Simulation summary

Calculations on B_{Si}-Feᵢ in diamond cubic elemental silicon (charge 0, spin 3/2, about C3v symmetry, nucleus: Si with 1 B at 2.13 Å, 3 Si at 2.37 to 2.47 Å and 1 Fe at 2.56 Å, 2.56 Å from the atom with the most spin, mean of 3 alike) with HSE06 (remark: the isotropic part lacks core polarization) yield an eigenvalue of A(²⁹Si) closest to zero of -2.03 MHz, an intermediate-magnitude principal value of the ²⁹Si hyperfine tensor of -2.22 MHz and a ²⁹Si principal hyperfine coupling constant of largest magnitude of -5.64 MHz.
With HSE06, we obtain for P_{Si} in beta-trisilicon tetranitride (charge -2, spin 1/2, about C1 symmetry, nucleus: Si with 4 N at 1.72 to 1.75 Å, 2.59 Å from the atom with the most spin) (remark: this charge is never the stable one; the isotropic part lacks core polarization) an eigenvalue of A(²⁹Si) closest to zero of -10.5 MHz, an intermediate-magnitude principal value of the ²⁹Si hyperfine tensor of -11.4 MHz and a ²⁹Si principal hyperfine coupling constant of largest magnitude of -17.2 MHz.
With HSE06, we obtain for Mg on Si's site in α-quartz SiO2 (P3221) (charge -1, spin 1/2, about C1 symmetry, nucleus: Si with 4 O at 1.56 to 1.64 Å, 3.65 Å from the atom with the most spin) (remark: HSE06, which gave the structure, may spread the hole too far; the isotropic part lacks core polarization) an eigenvalue of A(²⁹Si) closest to zero of 0.35 MHz, an intermediate-magnitude principal value of the ²⁹Si hyperfine tensor of 1.10 MHz and a ²⁹Si principal hyperfine coupling constant of largest magnitude of 1.15 MHz.
With HSE06, we obtain for C_{N}-V_{N} in sinoite (disilicon dinitride oxide) (charge +3, spin 1/2, about C1 symmetry, nucleus: Si with 1 O at 1.62 Å, 2 N at 1.70 to 1.73 Å and 1 C at 1.85 Å, 1.85 Å from the atom with the most spin) (remark: the isotropic part lacks core polarization) an eigenvalue of A(²⁹Si) closest to zero of 28.2 MHz, an intermediate-magnitude principal value of the ²⁹Si hyperfine tensor of 29.2 MHz and a ²⁹Si principal hyperfine coupling constant of largest magnitude of 30.1 MHz.
With HSE06, we obtain for Cᵢ in zincblende SiGe (#216) (an ordered alloy, charge +1, spin 1/2, about C2v symmetry, nucleus: Si with 4 Ge at 2.33 to 2.41 Å, 3.49 Å from the atom with the most spin, mean of 2 alike) (remark: sensitive to the k-mesh; rough, as it's sensitive to the k-mesh; the isotropic part lacks core polarization) an eigenvalue of A(²⁹Si) closest to zero of -26.3 MHz, an intermediate-magnitude principal value of the ²⁹Si hyperfine tensor of -26.7 MHz and a ²⁹Si principal hyperfine coupling constant of largest magnitude of -40.5 MHz.
With HSE06, we obtain for C_{Si}-V_{Si} in 4H-carborundum (4H polytype, charge -3, spin 1/2, on the hexagonal site of Si and the quasi-cubic site of Si, about Cs symmetry, nucleus: Si with 4 C at 1.87 to 1.89 Å, 4.64 Å from the atom with the most spin, mean of 2 alike) (remark: the isotropic part lacks core polarization) an eigenvalue of A(²⁹Si) closest to zero of -7.19 MHz, an intermediate-magnitude principal value of the ²⁹Si hyperfine tensor of -7.37 MHz and a ²⁹Si principal hyperfine coupling constant of largest magnitude of -11.7 MHz.